MACE-MPA-0 (machine-learned potential) gives Mg<sub>2</sub>Sc<sub>2</sub>Ni (space group I4/mmm) (+1% isotropic strain within the (001) plane) a strain-induced change in total energy of 1.140 meV per atom and a ⟨σ<sub>∥</sub>⟩ (tension positive) of 0.892 GPa.
PBEsol gives calcite calcium carbonate (+0.75% isotropic strain within the (10-10) plane) a strain-induced change in total energy of 0.312 meV per atom and a ⟨σ<sub>∥</sub>⟩ (tension positive) of 0.820 GPa.
PET-OMAD-S (machine-learned potential) predicts that CuAu-ordered Ga<sub>0.5</sub>Al<sub>0.5</sub>N (applied [100]–[001] shear of +1.12%) has a strain-induced change in total energy of 0.632 meV per atom and a shearing stress (τ) of 1.666 GPa.
rVV10 predicts that ordered In<sub>0.25</sub>Al<sub>0.25</sub>Ga<sub>0.5</sub>Te<sub>0.25</sub>Se<sub>0.75</sub> (space group Cm) (+1.6% isotropic strain within the (100) plane) has a strain-induced change in total energy of 3.489 meV per atom and a ⟨σ<sub>∥</sub>⟩ (tension positive) of 1.190 GPa.
mBEEF gives rutile SnO2 (space group P42/mnm) (+1.2% uniaxial strain along [001]) a strain-induced change in total energy of 1.566 meV per atom and a uniaxial stress (tension positive) of 4.437 GPa.
mBEEF gives SrPb<sub>3</sub>S<sub>4</sub> (space group R-3m) (uniaxial [1-100] strain of +1%) a strain-induced change in total energy of 0.525 meV per atom and a uniaxial stress (tension positive) of 0.692 GPa.
MACE-MPA-0+D3(BJ) (machine-learned potential) gives α-quartz germanium dioxide (uniaxial [1-100] strain of -0.8%) a strain-induced change in total energy of 0.158 meV per atom and a uniaxial stress (tension positive) of -0.463 GPa.
PET-MAD-S 1.6 (machine-learned potential) predicts that monoclinic WO3 (space group P21/c) (+2% uniaxial strain along [010]) has a strain-induced change in total energy of 0.788 meV per atom and a uniaxial stress (tension positive) of 1.014 GPa.
BLYP predicts that double perovskite barium zinc tungstate (+3.6% isotropic strain within the (110) plane) has a strain-induced change in total energy of 23.39 meV per atom and a ⟨σ<sub>∥</sub>⟩ (tension positive) of 6.735 GPa.
MS2 gives Al<sub>2</sub>BAs<sub>3</sub> (space group P3m1) (uniaxial [0001] strain of -1%) a strain-induced change in total energy of 1.116 meV per atom and a uniaxial stress (tension positive) of -1.891 GPa.
r2SCAN predicts that Be<sub>3</sub>ZnSeTe<sub>3</sub> (space group Pm) (+2% equibiaxial strain in (100), other strain components zero) has a strain-induced change in total energy of 8.197 meV per atom and a ⟨σ<sub>∥</sub>⟩ (tension positive) of 2.759 GPa.
PBEsol predicts that SrCa5O6 (space group C2/m) (-1% biaxial strain in the (001) plane) has a strain-induced change in total energy of 2.074 meV per atom and a ⟨σ<sub>∥</sub>⟩ (tension positive) of -2.391 GPa.
LDA gives MoSi2-type Au<sub>2</sub>Al (+2% isotropic strain within the (110) plane) (remark: doubtful) a strain-induced change in total energy of 6.585 meV per atom.
PET-OMat-S (machine-learned potential) predicts that B-vanadium pentoxide (space group C2/c) (+4.5% isotropic strain within the (010) plane) has a strain-induced change in total energy of 30.15 meV per atom and a ⟨σ<sub>∥</sub>⟩ (tension positive) of 9.560 GPa.
OFR2 predicts that ordered CdSn<sub>0.5</sub>Ge<sub>0.5</sub>P<sub>2</sub> (space group I-4) (+3.6% equibiaxial strain in (100), other strain components zero) has a strain-induced change in total energy of 26.47 meV per atom and a ⟨σ<sub>∥</sub>⟩ (tension positive) of 4.665 GPa.
PET-OMat-S (machine-learned potential) gives Co<sub>2</sub>AlSi<sub>2</sub> (space group P-3m1) (+1% isotropic strain within the (0001) plane) a strain-induced change in total energy of 2.436 meV per atom and a ⟨σ<sub>∥</sub>⟩ (tension positive) of 3.080 GPa.
rVV10 gives Ag2WS4 (space group I-42m) (+3% uniaxial strain along [100], other dimensions held) a strain-induced change in total energy of 4.538 meV per atom and a uniaxial stress (tension positive) of 1.870 GPa.
PBEsol predicts that gallium tantalate (GaTaO<sub>4</sub>) (space group Cmmm) (uniaxial [100] strain of +2%) has a strain-induced change in total energy of 6.840 meV per atom and a uniaxial stress (tension positive) of 10.26 GPa.
PET-OMat-S (machine-learned potential) gives PbSnSSe (space group P2/m) (-1% uniaxial strain along [100]) a strain-induced change in total energy of 0.369 meV per atom and a uniaxial stress (tension positive) of -0.425 GPa.
r²SCAN-L gives strontium hafnate (SrHfO<sub>3</sub>) (space group Cmcm) (-1.5% isotropic strain within the (001) plane) a strain-induced change in total energy of 6.538 meV per atom and a ⟨σ<sub>∥</sub>⟩ (tension positive) of -4.781 GPa.
r²SCAN+rVV10 predicts that H<sub>6</sub>O<sub>2</sub>ICl (space group R3m) (-2% isotropic strain within the (0001) plane) has a strain-induced change in total energy of 1.231 meV per atom and a ⟨σ<sub>∥</sub>⟩ (tension positive) of -0.661 GPa.
PBEsol gives ordered Ba<sub>0.5</sub>Sr<sub>0.5</sub>Bi<sub>5</sub> (space group C2/m) (applied [010]–[100] shear of +4.5%) (remark: doubtful) a strain-induced change in total energy of 2.726 meV per atom.
LDA gives Si<sub>3</sub>GeSn<sub>2</sub> (space group I-4m2) (+1% isotropic strain within the (001) plane) a strain-induced change in total energy of 1.802 meV per atom and a ⟨σ<sub>∥</sub>⟩ (tension positive) of 1.146 GPa.
r2SCAN predicts that MgInAlTe<sub>4</sub> (space group I-4) (uniaxial [100] strain of +2%) has a strain-induced change in total energy of 1.091 meV per atom and a uniaxial stress (tension positive) of 0.521 GPa.